{"formula": "InAlWO6", "sg": "P-31c", "xc": "GGA-PBEsol", "atomic volume [Å³/atom]": 11.0}
{"formula": "ReAlSi", "sg": "I4mm", "xc": "LDA", "E_f [eV atom⁻¹]": -0.52}
{"formula": "NbZr2CN2", "sg": "Imm2", "xc": "r²SCAN", "atomic volume [Å³/atom]": 11.9}
{"formula": "Cs2La2SSe3", "sg": "P3m1", "case": "+0.75% biaxial strain in the (0001) plane", "xc": "rMS-RPBEl", "calculated direct band gap [eV]": 3.005}
{"formula": "Cs4Au2HCl", "sg": "P2/m", "xc": "HSE", "atomic volume [Å³/atom]": 45.2}
{"formula": "Ca3PbF8", "sg": "Pm-3m", "case": "+1.6% equibiaxial strain in (001)", "xc": "HSE06+BSE", "EB of the lowest-lying direct exciton [eV]": 1.444, "lowest bright exciton energy [eV]": 5.498, "n_BSE(589 nm)": 1.680}
{"formula": "H2P2ZrO6", "sg": "P-3m1", "xc": "HSE06+D3", "calculated bandgap energy [eV]": 6.17}
{"formula": "CaCrMnP2", "sg": "I-4m2", "case": "(100) in-plane biaxial strain of +3%, no out-of-plane cell relaxation", "xc": "GGA-PBEsol", "remark": "without LO-TO splitting", "top zone-centre optical mode [cm⁻¹]": 399}
{"formula": "Mg2FeH6", "sg": "Fm-3m", "xc": "r²SCAN", "me* [m₀]": 0.92}
{"formula": "Ta2GaB", "sg": "Cm", "xc": "HISS", "atomic volume [Å³/atom]": 14.7}
{"formula": "FeCo2Pt6Ni3", "sg": "C2/m", "xc": "r²SCAN", "mean nearest-neighbour (NN) distance of iron for a coordination number of 12 [Å]": 2.667, "mean nearest-neighbour (NN) distance of cobalt for a coordination number of 12 [Å]": 2.667}
{"formula": "TiReSn2S8", "sg": "C2/m", "xc": "r2SCAN+D3(BJ)", "E_f [eV atom⁻¹]": -0.73}
{"formula": "Cu7Ag", "sg": "Fm-3m", "xc": "HSE12s", "atomic volume [Å³/atom]": 12.9}
{"formula": "Ta2HfW5", "sg": "Pmm2", "xc": "r²SCAN", "resistivity ρ at 300 K [micro-ohm cm]": 67.2}
{"formula": "K2Mg2PAs", "sg": "P4mm", "xc": "GGA-PBEsol", "C33 [GPa]": 46.10, "C44 [GPa]": 14.79, "Poisson's ratio νH in the Hill approximation": 0.229, "longitudinal wave velocity of the polycrystalline aggregate [km s⁻¹]": 4.796, "aggregate shear-wave velocity VS [km s⁻¹]": 2.844, "Debye temperature from elastic constants [K]": 319.5}
{"formula": "Ca3ZnN2O", "sg": "P4/mmm", "xc": "revTPSS", "me* [m₀]": 1.03}